Computed values

| compound | symmetry | system | functional | remark | result |
|---|---|---|---|---|---|
| Ag6AsPS8 | Pm | ε = -2.4% along [100], all other strain components zero | DFT-HSE06 | - | computed energy band gap 1.89 eV |
| Ag-Zn-Sn compound Ag2ZnSn | Cmmm | - | BEEF-vdW | - | average DOS within approximately ±0.2 eV of the Fermi level 0.337 states/eV per atom |
| Hg4S3Se | I4/mmm | - | DFT-HSE06 | - | average DOS within approximately ±0.2 eV of the Fermi level 0.351 states/eV per atom |
| Cd4S3Se | I4/mmm | -1% strain applied along the [100] axis | DFT-PBEsol | - | atomic volume 20.2 Å³ per atom |
| Zr3SiSe | Cmcm | (001) plane strained biaxially by +2.4% | vdW-DF-cx | - | average DOS within approximately ±0.2 eV of the Fermi level 0.723 states/eV per atom |
| Al4PAsSb2 | R3m | - | DFT-r2SCAN | without LO-TO splitting | maximum zone-center phonon frequency (no LO-TO splitting) 424 cm-1 |
| GdOCl | P4/nmm | - | DFT-PBEsol | - | computed energy band gap 1.41 eV |
| AlGeP | P3m1 | - | MS2 | - | computed energy band gap 0.98 eV |